DFT results

Calculations on Ag_Ga in cubic AsGa (charge -1, spin 1/2, about C1 symmetry, nucleus: As with 4 Ga at 2.46 to 2.47 Å, 3.96 Å from the atom with the most spin) with HSE06 (remark: sensitive to the k-mesh; rough, as it's sensitive to the k-mesh) yield a quadrupole coupling eQVzz/h of ⁷⁵As of -8.03 MHz and a field-gradient asymmetry η of 0.81.